Computed values

We ran r2SCAN+U on Ba4Sr4Cu5Co3O24 [P1, triclinic] and found that its ΔHf is -1.67 eV/atom.